Simulation summary

r2SCAN+rVV10 gives Br5 Fe2 O3 Rb5 in R-3m, No. 166 an E_f of -1.77 eV atom⁻¹. r2SCAN+rVV10 predicts that RbRuCl6 in R-3 has an E_f of -1.17 eV atom⁻¹. DFT (r2SCAN) gives CsCl-type cobalt monosilicide (non-spin-polarized) an E_f of -0.26 eV atom⁻¹. In the lab, CoSi (P213) shows a formation enthalpy of -100.4 kJ/mol (298 K). r2SCANh predicts that scheelite-type barium tungsten oxide has an E_f of -2.86 eV atom⁻¹. Measurements on it find a formation enthalpy of -402 kcal/mol (298 K). DFT-PBE gives La3RhTe4 in R3m an E_f of -1.35 eV atom⁻¹. DFT (r2SCAN) predicts that Ta2AuBe3 in P63/mmc has an E_f of -0.21 eV atom⁻¹. DFT (r2SCAN) predicts that LiReMn2H6 in Fm-3m has an E_f of -0.09 eV atom⁻¹. DFT (r2SCAN) gives Be3 La1 Pt2 in P6/mmm, No. 191 an E_f of -0.64 eV atom⁻¹.